DFT results

Calculations on holes in CuLa3SiSe7 in P63 with HSE06 + spin-orbit coupling yield a Seebeck coefficient at 600 K (doping 1e+18 per cm³) of 617 μV/K, a Seebeck coefficient at 600 K (doping 1e+19 per cm³) of 420 μV/K, a Seebeck coefficient at 600 K (doping 1e+20 per cm³) of 232 μV/K and a Seebeck coefficient at 600 K (doping 1e+21 per cm³) of 69 μV/K.

Calculations on holes in ZnMg3O4 in Pm-3m with r2SCAN + spin-orbit coupling yield a Seebeck coefficient at 600 K (doping 1e+18 per cm³) of 747 μV/K, a Seebeck coefficient at 600 K (doping 1e+19 per cm³) of 549 μV/K, a Seebeck coefficient at 600 K (doping 1e+20 per cm³) of 350 μV/K and a Seebeck coefficient at 600 K (doping 1e+21 per cm³) of 153 μV/K.

With HSE06 + spin-orbit coupling, we obtain for electrons in In4Se3S in P63mc a Seebeck coefficient at 600 K (doping 1e+18 per cm³) of -343 μV/K, a Seebeck coefficient at 600 K (doping 1e+19 per cm³) of -158 μV/K and a Seebeck coefficient at 600 K (doping 1e+20 per cm³) of -48 μV/K.

Calculations on holes in SnHg2SiAs4 in I-4 with r2SCAN + spin-orbit coupling (remark: The undoped crystal's own electrons and holes change the coefficient by 10 μV/K or more up to 10¹⁹ per cm³ at 300 K, up to 10²⁰ at 600 K and up to 10²⁰ at 900 K, and the second set's often at heavier doping and lower temperature too. Those values, of which some even have their sign reversed, hang on the gap, and on giving electrons and holes the same relaxation time. r2SCAN usually makes a gap too narrow) yield a Seebeck coefficient at 600 K (doping 1e+18 per cm³) of -33 μV/K, a Seebeck coefficient at 600 K (doping 1e+19 per cm³) of 79 μV/K, a Seebeck coefficient at 600 K (doping 1e+20 per cm³) of 192 μV/K and a Seebeck coefficient at 600 K (doping 1e+21 per cm³) of 82 μV/K.

With r2SCAN + spin-orbit coupling, we obtain for holes in orthorhombic distrontium germanide in Pnma (remark: The undoped crystal's own electrons and holes change the coefficient by 10 μV/K or more up to 10¹⁸ per cm³ at 600 K and up to 10¹⁹ at 900 K, and the second set's often at heavier doping and lower temperature too. Those values, of which some even have their sign reversed, hang on the gap, and on giving electrons and holes the same relaxation time. r2SCAN usually makes a gap too narrow. HSE06 gives these bands a gap of 0.82 eV) a Seebeck coefficient at 600 K (doping 1e+18 per cm³) of 612 μV/K, a Seebeck coefficient at 600 K (doping 1e+19 per cm³) of 450 μV/K, a Seebeck coefficient at 600 K (doping 1e+20 per cm³) of 256 μV/K and a Seebeck coefficient at 600 K (doping 1e+21 per cm³) of 95 μV/K.

With r2SCAN + spin-orbit coupling, we obtain for electrons in AgAuF6 in R-3 (remark: The undoped crystal's own electrons and holes change the coefficient by 10 μV/K or more up to 10¹⁸ per cm³ at 600 K and up to 10¹⁹ at 900 K, and the second set's often at heavier doping and lower temperature too. Those values, of which some even have their sign reversed, hang on the gap, and on giving electrons and holes the same relaxation time. r2SCAN usually makes a gap too narrow. HSE06 gives these bands a gap of 1.39 eV) a Seebeck coefficient at 600 K (doping 1e+18 per cm³) of -559 μV/K, a Seebeck coefficient at 600 K (doping 1e+19 per cm³) of -558 μV/K, a Seebeck coefficient at 600 K (doping 1e+20 per cm³) of -363 μV/K and a Seebeck coefficient at 600 K (doping 1e+21 per cm³) of -172 μV/K.

Calculations on holes in AuAsO3 in C2/m with HSE06 + spin-orbit coupling yield a Seebeck coefficient at 600 K (doping 1e+18 per cm³) of -43 μV/K, a Seebeck coefficient at 600 K (doping 1e+19 per cm³) of 300 μV/K, a Seebeck coefficient at 600 K (doping 1e+20 per cm³) of 188 μV/K and a Seebeck coefficient at 600 K (doping 1e+21 per cm³) of 58 μV/K.

Calculations on electrons in GaScO3 in C2/c with r2SCAN + spin-orbit coupling yield a Seebeck coefficient at 600 K (doping 1e+18 per cm³) of -513 μV/K, a Seebeck coefficient at 600 K (doping 1e+19 per cm³) of -318 μV/K, a Seebeck coefficient at 600 K (doping 1e+20 per cm³) of -147 μV/K and a Seebeck coefficient at 600 K (doping 1e+21 per cm³) of -81 μV/K.

Calculations on holes in CrP2 in C2/m with HSE06 + spin-orbit coupling yield a Seebeck coefficient at 600 K (doping 1e+18 per cm³) of 25 μV/K, a Seebeck coefficient at 600 K (doping 1e+19 per cm³) of 25 μV/K, a Seebeck coefficient at 600 K (doping 1e+20 per cm³) of 26 μV/K and a Seebeck coefficient at 600 K (doping 1e+21 per cm³) of 24 μV/K.

With HSE06 + spin-orbit coupling, we obtain for holes in In2AgAsS2 in I-4m2 a Seebeck coefficient at 600 K (doping 1e+18 per cm³) of 618 μV/K, a Seebeck coefficient at 600 K (doping 1e+19 per cm³) of 421 μV/K, a Seebeck coefficient at 600 K (doping 1e+20 per cm³) of 235 μV/K and a Seebeck coefficient at 600 K (doping 1e+21 per cm³) of 94 μV/K.

With HSE06 + spin-orbit coupling, we obtain for holes in In7Pt3 in Im-3m a Seebeck coefficient at 600 K (doping 1e+18 per cm³) of -3 μV/K, a Seebeck coefficient at 600 K (doping 1e+19 per cm³) of -3 μV/K, a Seebeck coefficient at 600 K (doping 1e+20 per cm³) of -3 μV/K and a Seebeck coefficient at 600 K (doping 1e+21 per cm³) of -5 μV/K.

Calculations on holes in alumotantite (aluminium tantalate) with HSE06 + spin-orbit coupling yield a Seebeck coefficient at 600 K (doping 1e+18 per cm³) of 753 μV/K, a Seebeck coefficient at 600 K (doping 1e+19 per cm³) of 554 μV/K, a Seebeck coefficient at 600 K (doping 1e+20 per cm³) of 357 μV/K and a Seebeck coefficient at 600 K (doping 1e+21 per cm³) of 170 μV/K.

Calculations on holes in Ba5SrTe6 in C2/m with HSE06 + spin-orbit coupling yield a Seebeck coefficient at 600 K (doping 1e+18 per cm³) of 568 μV/K, a Seebeck coefficient at 600 K (doping 1e+19 per cm³) of 371 μV/K, a Seebeck coefficient at 600 K (doping 1e+20 per cm³) of 188 μV/K and a Seebeck coefficient at 600 K (doping 1e+21 per cm³) of 72 μV/K.

With HSE06 + spin-orbit coupling, we obtain for electrons in Ba2SiSe4 in P21/m a Seebeck coefficient at 600 K (doping 1e+18 per cm³) of -625 μV/K, a Seebeck coefficient at 600 K (doping 1e+19 per cm³) of -427 μV/K, a Seebeck coefficient at 600 K (doping 1e+20 per cm³) of -233 μV/K and a Seebeck coefficient at 600 K (doping 1e+21 per cm³) of -83 μV/K.

With r2SCAN + spin-orbit coupling, we obtain for holes in CdCN3H6I3 in Cc a Seebeck coefficient at 600 K (doping 1e+18 per cm³) of 694 μV/K, a Seebeck coefficient at 600 K (doping 1e+19 per cm³) of 496 μV/K, a Seebeck coefficient at 600 K (doping 1e+20 per cm³) of 300 μV/K and a Seebeck coefficient at 600 K (doping 1e+21 per cm³) of 108 μV/K.

With HSE06 + spin-orbit coupling, we obtain for holes in RhAsTe in P213 a Seebeck coefficient at 600 K (doping 1e+18 per cm³) of 623 μV/K, a Seebeck coefficient at 600 K (doping 1e+19 per cm³) of 426 μV/K, a Seebeck coefficient at 600 K (doping 1e+20 per cm³) of 239 μV/K and a Seebeck coefficient at 600 K (doping 1e+21 per cm³) of 95 μV/K.